Calculated properties

r2SCAN meta-GGA run on Y2MgRu3 (space group P6_3/mmc) finished: average Bader charge of Y = 1.50 e, average Bader charge of Mg = 1.47 e, average Bader charge of Ru = -1.49 e